Computed values

Q: What does DFT (PBE) give for TiWC2 (R-3m)?
A: The density is 10.34 g/cc, the energy relative to competing phases is 64 meV/atom, the atomisation energy per atom is 7.77 eV atom⁻¹ and the DOS at the Fermi level is 0.31 per eV per atom.

Q: What does PBEsol against the same mixture give for Ba3Er2O6 (R-3c) (compare: mixture)?
A: The PBEsol energy relative to the mixture of competing phases is 13 meV/atom.